First-principles data

HSE06 ΔSCF on r²SCAN geometries predicts that aluminum at the boron position adjacent to beryllium at the boron position (Al_B–Be_B) in h-BN (P63/mmc) (at the measured lattice, charge -1, atom: Be with 3 N at 1.55 to 1.62 Å, part of the defect) (remark: such values missed their lab check, which had only other elements) has a core-level Be 1s binding-energy shift (relative to Be on B's site at charge -1) of 1.07 eV.